Simulation summary

Within r2SCAN+rVV10//rev-vdW-DF2, MoCpN adsorbed on Mo(111) (remark: the same calculation in rev-vdW-DF2 missed its lab check) is found to have a formation energy ΔE_f with respect to solid molybdenum and gaseous CH₄, NH₃ and H₂ of 3.53 eV.

Within HISS, a single N₂ molecule in an interstitial position in amorphous InGaZnO₄ cooled from the melt at 270 K/ps (vs. gas-phase N₂, Fermi level set to the CB edge, site by a void, relaxed structure for q = 0: N₂ molecule, r(N–In) = 2.49 Å at one end, no N–metal bond at the other) (remark: a learned potential made the glass; not checked against measurements; without dispersion; one site in one model) is found to have an E_form, charge state 0 of 1.06 eV.

interstitial molecular O₂ in amorphous In₂O₃ (E_F = E_C, O₂ gas reference, site bordering a void, molecular O₂ with S = 1 for q = 0, O–In bond length 2.50 Å, other O without metal bonds) was studied in DD-PBE0 (remark: a learned potential made the glass; not checked against measurements, and a related check on crystals missed; without dispersion; one site in one model), where its E_form, charge state 0 equals 1.33 eV and its E_form, charge state -1 equals -0.02 eV.

Within DD-PBE0, F on O's site in amorphous In-Ga-Zn oxide (In:Ga:Zn = 2:1:1) (at an O site originally bonded to Zn at 1.91 Å, Zn at 1.95 Å, In at 2.18 Å, In at 2.28 Å, Fermi level at the conduction band minimum, against ½F2 and ½O2) (remark: a learned potential made the glass; not checked against measurements; one site in one model; includes a lasting rearrangement of the glass) is found to have an E_form, charge state -1 of 0.96 eV.

CHCHCHCH on the (0001) surface of ruthenium was studied in RPBE//rev-vdW-DF2 (remark: the same calculation in rev-vdW-DF2 missed its lab check), where its formation energy with CH₄(g) and H₂(g) as reference states equals 4.43 eV.

Within rev-vdW-DF2, Mo/N-terminated β-Mo₂N(001) with adsorbed Mo(HCl)(NH) (remark: this method missed its lab check; some starts fell apart, so it may be short-lived) is found to have a formation energy ΔE_f with respect to solid molybdenum and gaseous HCl, NH₃ and H₂ of 0.50 eV.

atomic silicon adsorbed on iridium (111) was studied in RPBE//rev-vdW-DF2 (remark: the same calculation in rev-vdW-DF2 missed its lab check), where its formation energy with SiH₄(g) and H₂(g) as reference states equals -1.20 eV.

Within RPBE//rev-vdW-DF2, ScBr adsorbed on the mixed aluminum/scandium-terminated (111) face of Al₃Sc already covered with 12.1 nitrogen atoms per square nanometer (1.16 nm² surface supercell) (remark: the same calculation in rev-vdW-DF2 missed its lab check on clean surfaces; the surface itself rearranges; the layer rearranges into a higher form than its reference, and a lower one may exist; the layer has a lower arrangement that the search missed; may include a further rebuilding of the surface) is found to have a formation energy E_f with respect to solid scandium and gaseous HBr and H₂ of -4.53 eV and an adsorption energy relative to that on the clean surface (positive = destabilized) of -2.50 eV.

interstitial H near the interface of nitrided SiO2 on 4H-SiC(11-20) (3.8 Å into the 4H-SiC from interface 2, bonded to 1 C + 1 Si at charge +1, bonded to 3 Si at charge -1, Fermi level at the VBM of 4H-SiC, against H2 molecules) was studied in HSE06 (remark: one site in one model; not checked against measurements), where its E_form(q = +1) equals 0.56 eV, its E_form(q = 0) equals 3.01 eV and its E_form(q = -1) equals 4.17 eV.

Al(CH3CH(CH3)O)I adsorbed on Al-terminated γ-TiAl(110) was studied in optB88-vdW//rev-vdW-DF2 (remark: the same calculation in rev-vdW-DF2 missed its lab check), where its formation energy relative to Al(s), CH₄(g), H₂O(g), HI(g) and H₂(g) equals -1.98 eV.

Within r2SCAN+rVV10//rev-vdW-DF2, CH₃CH(CH₂)CH₃ adsorbed on the Al/Rh-terminated RhAl(110) surface (remark: the same calculation in rev-vdW-DF2 missed its lab check) is found to have a formation energy with CH₄(g) and H₂(g) as reference states of 2.52 eV.

Within RPBE//rev-vdW-DF2, CH3CH2CHC adsorbed on Ru/Si-terminated CsCl-type RuSi(110) (remark: the same calculation in rev-vdW-DF2 missed its lab check) is found to have a formation energy with CH₄(g) and H₂(g) as reference states of 4.56 eV.

Within optB88-vdW//rev-vdW-DF2, Ti(NH)Cl₄ adsorbed on the N/Ti-terminated TiN(100) surface (remark: the same calculation in rev-vdW-DF2 missed its lab check) is found to have a formation energy ΔE_f with respect to solid titanium and gaseous HCl, NH₃ and H₂ of -8.89 eV.

Within RPBE//rev-vdW-DF2, atomic aluminum adsorbed on copper (111) (remark: the same calculation in rev-vdW-DF2 missed its lab check) is found to have a formation energy referenced to solid Al of 0.49 eV.

CH* on Si-terminated tetragonal MoSi₂(112) precovered with 16.9 Si*/nm² (1.24 nm² surface supercell) was studied in optB88-vdW//rev-vdW-DF2 (remark: the same calculation in rev-vdW-DF2 missed its lab check on clean surfaces; the surface itself rearranges; the layer rearranges into a lower form than its reference; the layer has a lower arrangement that the search missed), where its formation energy with CH₄(g) and H₂(g) as reference states equals 0.86 eV and its adsorption energy relative to that on the clean surface (positive = destabilized) equals 0.07 eV.

Within optB88-vdW//rev-vdW-DF2, SiBr₂I adspecies on the Si termination of NbSi₂(101̄2) (remark: the same calculation in rev-vdW-DF2 missed its lab check) is found to have a formation energy relative to HBr(g), SiH₄(g), HI(g) and H₂(g) of -3.62 eV.

Within rev-vdW-DF2, Pt(CH₃)(CO) on the (111) surface of platinum (remark: this method missed its lab check) is found to have a formation energy ΔE_f with respect to solid platinum and gaseous CH₄, H₂O and H₂ of 1.95 eV.

the CH adsorbate on the Co/Si-terminated CoSi(100) slab with a pre-existing Si adlayer of 13.7 atoms nm⁻² (1.17 nm² surface supercell) was studied in rev-vdW-DF2 (remark: this method missed its lab check on clean surfaces), where its formation energy with CH₄(g) and H₂(g) as reference states equals 1.00 eV and its adsorption energy relative to that on the clean surface (positive = destabilized) equals -0.26 eV.

Within HSE06, F_O in amorphous In-Ga-Zn-O (In:Ga:Zn = 3:2:1) (O site with d(O–Zn) = 2.01 Å and d(O–In) = 2.04, 2.10 Å in the defect-free cell, ε_F at CBM, μ = ½E(F₂) and ½E(O₂)) (remark: a learned potential made the glass; not checked against measurements; one site in one model) is found to have an E_form, charge state +1 of -1.56 eV and an E_form, charge state -1 of -0.16 eV.

Within HSE06, substitutional F on the O site in amorphous Ga-Zn-O (Ga:Zn = 1:5) (on O site, pre-defect bond distances 1.84 Å to Ga and 1.96/2.06/2.15 Å to Zn, E_C − E_F = 0, w.r.t. ½F₂ and ½O₂) (remark: a learned potential made the glass; not checked against measurements; one site in one model; the ion has left its site, so it's more like an interstitial near a neutral vacancy) is found to have an E_form, charge state -1 of -0.09 eV.

hydrogen interstitial defect in a-In-Zn-O, In/Zn = 1/2 (mean over 8 sites with 1 In + 1 Zn around the site, Fermi level at the conduction band minimum, against ½H2) was studied in HSE06 (remark: a learned potential made the glass; not checked against measurements; some of its traps are shallow in r2SCAN, and may ionise in a larger cell), where its E_form at charge -1 (only hydride sites included at charge -1) equals 1.31 eV.

fluorine interstitial (F_i) in a-In-Ga-Zn-O with In:Ga:Zn = 1:1:2 (site of a twofold-coordinated fluoride anion at charge -1, F–In distances of 2.14 and 2.17 Å, Fermi energy at the conduction band edge, with respect to ½F₂) was studied in r2SCAN (remark: a learned potential made the glass; not checked against measurements; one site in one model), where its E_form, charge state -1 equals -3.45 eV.

oxygen interstitial defect in a-Ga-Zn-O, Ga/Zn = 1/1 (at a site where it rests at charge 0 as a peroxide ion, with O bonded to Ga at 1.94 Å, Zn at 2.05 Å, Zn at 2.06 Å, and O bonded to Zn at 1.95 Å, Zn at 2.33 Å, Zn at 2.41 Å, Fermi level at the conduction band minimum, against ½O2) was studied in DD-PBE0 (remark: a learned potential made the glass; not checked against measurements, and a related check on crystals missed; one site in one model), where its E_form, charge state 0 equals 1.06 eV and its E_form, charge state -2 equals -2.65 eV.

N_O in amorphous In-Ga-Zn-O (In:Ga:Zn = 4:2:3) (averaged over sites, E_F = CBM, ½N₂ and ½O₂ references) was studied in r2SCAN (remark: a learned potential made the glass; not checked against measurements, and a related check on crystals missed; a single hole may be bound too weakly), where its E_form, charge state 0 equals 4.60 eV.